Crystal & Space group & System & experiment & Functional & Remark & Result \\
\hline
Ti3TaNb2W3Al3 & Cmm2 & - & - & PET-OMAD-S (machine-learned potential) & - & transverse acoustic velocity v$_T$ in polycrystalline form 2.687 km/s; Debye temperature derived from elastic moduli 353.7 K \\
CaCoF6 & R-3m & - & - & WC & - & net magnetic moment μ 0.1 μB/atom \\
SnS & P63mc & on the lattice of SnSe & - & r²SCAN+rVV10 & without LO-TO splitting & highest optical phonon frequency at Γ 268 cm-1 \\
rhombohedral ordered In$_{0.8}$Ga$_{0.2}$P$_{0.2}$As$_{0.8}$ & R3m & +3% isotropic strain within the (0001) plane & - & rev-vdW-DF2 & doubtful: the gap is so narrow that the bands may be crossed or inverted & calculated E$_g$^dir 0.101 eV \\
rhombohedral Au$_4$CaSb$_2$ & R$\bar{3}$m & - & - & PET-OMAD-S (machine-learned potential) & without LO-TO splitting & highest optical phonon frequency at Γ 174 cm-1 \\
orthorhombic ordered NaIn$_{0.5}$Ga$_{0.5}$H$_2$ & Amm2 & uniaxial [001] strain of +2.4% & - & DFT-PBEsol & - & calculated E$_g$^dir 0.933 eV \\
CuAl2AsSe2 & I-4m2 & - & - & PET-OMAD-S (machine-learned potential) & - & B$_0$ 70 GPa \\
tetragonal NbCu$_2$Zn$_3$ & P4/mmm & - & - & hybrid DFT (HSE06) & - & E$_f$ -0.1 eV atom⁻¹ \\
tetragonal TiRh$_2$Ge$_2$ & I4/mmm & - & - & DFT (r2SCAN) & - & lowest optical-branch frequency at the BZ center (negative for an imaginary mode) 78.55 cm-1 \\
orthorhombic ZnPb$_3$O$_4$ & Pmm2 & in the ZnSn$_3$O$_4$ lattice & - & r²SCAN+rVV10 & without LO-TO splitting & highest optical phonon frequency at Γ 657 cm-1 \\
CaCrMnP2 & I-4m2 & -3% biaxial strain in the (100) plane & - & DFT (r2SCAN) & doubtful & E$_{strain}$ 11.73 meV per atom; mean in-plane normal stress in the tension-positive convention -3.768 GPa \\
cubic Ca$_2$AuAs & Fm$\bar{3}$m & - & - & DFT-PBEsol & - & arithmetic mean of the Voigt and Reuss shear moduli 34.85 GPa; Young's modulus E in the Hill approximation 87.01 GPa; stiffness matrix element C11 123.8 GPa; stiffness matrix element C12 24.52 GPa; stiffness matrix element C44 27.42 GPa \\
tetragonal CsNaS & P4$_2$/mmc & - & - & DFT-PBEsol & without LO-TO splitting & highest optical phonon frequency at Γ 209 cm-1 \\
cubic Hf$_2$IrCu & Fm$\bar{3}$m & in the Hf$_2$FeCu lattice & - & AM05 & - & calculated energy gap 0.0 eV \\
rhombohedral Pb$_4$HgS$_5$ & R$\bar{3}$m & - & - & hybrid DFT (HSE06) & - & E$_f$ -0.5 eV atom⁻¹ \\
HfTe2S & P21/m & - & - & r²SCAN+D3(BJ) & - & electronic DOS in a window of about ±0.2 eV centered on the Fermi energy 0.214 states/eV per atom \\
tetragonal hafnium monosulfide & I4$_1$md & -2% isotropic strain within the (001) plane & - & HISS & - & calculated E$_g$^dir 0.713 eV; E$_{strain}$ 15.62 meV per atom; mean in-plane normal stress in the tension-positive convention -7.583 GPa \\
tetragonal beryllium selenate & I$\bar{4}$ & - & BeSeO4 (phase not stated): formation enthalpy -890.36 kJ/mol (298.15 K) & DFT (r2SCAN) & - & E$_f$ -1.5 eV atom⁻¹ \\
monoclinic ordered SnS$_{0.25}$Se$_{0.5}$Te$_{0.25}$ & C2/m & in the Pb$_4$SSe$_2$Te lattice & - & PET-OMAD-S (machine-learned potential) & - & lowest optical-branch frequency at the BZ center (negative for an imaginary mode) -67.60 cm-1 \\
rhombohedral NaScIn$_2$Cl$_6$ & R3 & - & - & hybrid DFT (HSE06) & doubtful & directional harmonic mean hole mass ⟨1/m$_h$*⟩⁻¹ 1.570 mₑ \\
tetragonal Ag$_2$Cu$_2$TiTe$_4$ & I$\bar{4}$2m & - & - & PET-MAD-S 1.6 (machine-learned potential) & without LO-TO splitting & highest optical phonon frequency at Γ 267 cm-1 \\
tetragonal K$_2$TlVSe$_4$ & I$\bar{4}$2m & uniaxial [001] strain of +1% & - & hybrid DFT (HSE06) & - & lattice constant a 8.002 angstrom; unit-cell edge length c 7.875 angstrom; crystallographic density D$_x$ 4.277 g/cc; average nearest-neighbour interatomic distance 2.640 angstrom; minimum first-shell coordination distance d$_{min}$ of K 3.305 angstrom; first-shell K bond distance (max.) 3.305 angstrom \\
cubic ordered Mg$_{0.75}$Hg$_{0.25}$Te & P$\bar{4}$3m & - & - & DFT (LDA) & - & cell volume per atom 33 Å³ per atom \\
hexagonal Ru$_5$Cu$_3$ & P$\bar{6}$m2 & - & - & DFT (r2SCAN) & - & crystallographic density D$_x$ 11.13 g/cc; average nearest-neighbour interatomic distance 2.571 angstrom; lattice constant a 2.674 angstrom; unit-cell edge length c 16.76 angstrom; average distance from the Cu site to its 12 nearest neighbors 2.618 angstrom \\